Compound, Case, Functional, Remark, Common logarithm of the rate in s⁻¹ per empty site for crossing the barrier from the gas at 1 Torr and 25 °C, Common logarithm of the rate in s⁻¹ per empty site for crossing the barrier from the gas at 1 Torr and 250 °C, Common logarithm of the rate in s⁻¹ per empty site for crossing the barrier from the gas at 1 Torr and 600 °C, log10(k/s⁻¹) for barrier crossing from the adsorbed state at 25 °C
Si(110):H (1 H per top Si), "etch step (*Si)(*SiH)2SiH + HF(g) → (*Si)(*SiH)2SiF + H2(g) (HF replacing H), cell area 1.25 nm²", transition-state theory on rev-vdW-DF2//r2SCAN+rVV10, r2SCAN+rVV10 missed its lab check on barriers, -15.4, -7.3, -3.0, -8.6